{"formula": "amorphous SiO2 surface with 1.4 free OH/nm²", "case": "etch step (*O)3Si(OH) + HF(g) + H2O(g) → (*O)2SiF(OH) + *OH + H2O(g) (HF breaking the Si-O back bond, with H2O as the proton's relay), at the Si that starts bonded to O at 1.62, O at 1.64, O at 1.64 and O at 1.66 Å, whose 1.66 Å bond breaks, 1.45 nm² cell", "xc": "r2SCAN+rVV10", "remark": "one patch of a glass that a learned potential made; one site of one small amorphous model; the surface is metastable, as it has a lower form", "zero-point vibrational energy (ZPVE) correction to the coadsorption energy of the two unreacted molecules [eV]": 0.21, "ZPVE term in ΔE_r (sep. reactants → sep. products) [eV]": 0.13}